Compound  Space group  System  Functional  Remark  Result
NbMoTe₄  Amm2  -  BEEF-vdW  -  E_form -0.31 eV/atom
Hf₄O₄TeS₃  I4mm  I4mm atomic arrangement with 43% mixed pairs  r2SCAN+rVV10  doubtful: it includes the strain energy of another functional's geometry  total energy with respect to the I4mm configuration with 57% unlike-atom pairs -0.007 meV atom⁻¹
MgSn₂ZnTe₄  Pmm2  -  r²SCAN  -  E_form -0.35 eV/atom
Cr₂NbWN₄  P3m1  -  M06-SX  -  calculated energy band gap 0.00 eV
Ni₃In₂Bi  P6/mmm  under biaxial strain of +2.25% in the (0001) plane  LDA  -  average volume per atom 17.3 A^3/atom
NbVI₆  P3̄1m  uniaxial strain ε = -0.75% along [112̄0]  rev-vdW-DF2  doubtful  average volume per atom 34.6 A^3/atom
Ag9Pd  P4/m  -  SevenNet-0 (machine-learned potential)  -  average volume per atom 17.8 A^3/atom
WMo₂S₂Te₄  P3m1  uniaxial strain ε = +1% along [112̄0]  r2SCAN+D3(BJ)  -  mean ε_trans -0.186 %